C dangling bond back-bonded to three Si atoms near the interface of SiO2 on the polar (0001) and (000-1) faces of 4H-SiC, 0.8 Å into the 4H-SiC from interface 2, the C face, (000-1), of 4H-SiC against SiO2, total charge 0, reaction: C-H + H2O → C-OH + H2 by HSE06 (remark: one path at one site in one model; an end point may not be fully relaxed; more than one step, with one saddle converged; the path dips below its end; not checked against measurements) -> back-reaction barrier, Eb,rev 1.99 eV